First-principles data

TiPt2CuAl2 [P2/m], neutral Al vacancy (next to 2 Al, 2 Cu, 4 Pt and 2 Ti), 36-atom cell by r2SCAN → mean outward shift of the defect site's first shell of neighbours -0.040 Å, largest shift of a host atom 0.247 Å
monoclinic Sc4BiAs2 [P21/m], neutral Sc vacancy (3-fold site), 28 atoms per supercell by r2SCAN → mean outward shift of the defect site's first shell of neighbours -0.038 Å, largest shift of a host atom 0.271 Å
Pd7Ni [Fm-3m], neutral Pd vacancy (next to 12 Pd), 32-atom cell by r2SCAN → mean outward shift of the defect site's first shell of neighbours -0.050 Å, largest shift of a host atom 0.050 Å
orthorhombic KB2TaO6 [Pmn21], neutral O vacancy (site 3 of 4), 40 atoms per supercell by r2SCAN → mean outward shift of the defect site's first shell of neighbours -0.193 Å, largest shift of a host atom 0.954 Å
Cs4RbKSb2 [P-6m2], neutral K-on-Rb antisite, 32-atom cell by r2SCAN → mean outward shift of the defect site's first shell of neighbours -0.056 Å, largest shift of a host atom 0.056 Å
Nb3WS8 [Cm], neutral S vacancy (site 7 of 8), 36-atom cell by rVV10 → mean outward shift of the defect site's first shell of neighbours 0.204 Å, largest shift of a host atom 0.561 Å
monoclinic Cs2BaSn2Te4 [C2/m], neutral Cs vacancy, 27 atoms per supercell by r2SCAN → mean outward shift of the defect site's first shell of neighbours -0.053 Å, largest shift of a host atom 0.242 Å
cubic Ti2WNi [Fm-3m], neutral Ni-on-W antisite, 32 atoms per supercell by r2SCAN → mean outward shift of the defect site's first shell of neighbours -0.020 Å, largest shift of a host atom 0.020 Å
monoclinic Mo2Se3Te [Pm], neutral Se vacancy (site 1 of 3), 24 atoms per supercell by r2SCAN+D3(BJ) → mean outward shift of the defect site's first shell of neighbours -0.025 Å, largest shift of a host atom 0.121 Å
H2Ti6O13 [C2/m], neutral O vacancy (site 6 of 7), 42-atom cell by HSE06 → mean outward shift of the defect site's first shell of neighbours 0.011 Å, largest shift of a host atom 0.122 Å
Ti2V2GeSi [P4mm], neutral Ge vacancy, 24-atom cell by r2SCAN → mean outward shift of the defect site's first shell of neighbours -0.024 Å, largest shift of a host atom 0.034 Å
hexagonal W2Ir3Co3 [P-6m2], neutral W vacancy (site 1 of 2), 24 atoms per supercell by PBEsol → mean outward shift of the defect site's first shell of neighbours -0.002 Å, largest shift of a host atom 0.050 Å
tetragonal Ga6PAs5 [P-4m2], neutral Ga vacancy (site 2 of 3), 24 atoms per supercell by PBEsol → mean outward shift of the defect site's first shell of neighbours -0.229 Å, largest shift of a host atom 0.253 Å
monoclinic CdHg3ZnTe5 [Cm], neutral Hg vacancy (site 1 of 3), 30 atoms per supercell by r2SCAN → mean outward shift of the defect site's first shell of neighbours -0.247 Å, largest shift of a host atom 0.322 Å
monoclinic In3Al2AsSb4 [C2], neutral Sb vacancy (next to 2 Al and 2 In), 30 atoms per supercell by r2SCAN → mean outward shift of the defect site's first shell of neighbours -0.253 Å, largest shift of a host atom 0.828 Å
orthorhombic Ti3GeO8 [Cmmm], neutral Ti vacancy (site 2 of 2), 24 atoms per supercell by r2SCAN → mean outward shift of the defect site's first shell of neighbours 0.148 Å, largest shift of a host atom 0.204 Å